DFT results

amorphous HfO2 with 6.7 OH per 100 Å² of surface, trimethylgallium adsorbed on a full inhibitor layer of (dimethylamino)trimethylsilane (bound by SiMe3(NMe2) + H* → SiC3H9* + C2H7N; 2.5 per nm²), less one molecule per cell,, 1.19 nm² cell | ωB97M-V//r2SCAN+rVV10 (remark: not checked against measurements; one patch of a glass that a learned potential made) | non-dissociative adsorption energy (negative if bound): -1.13 eV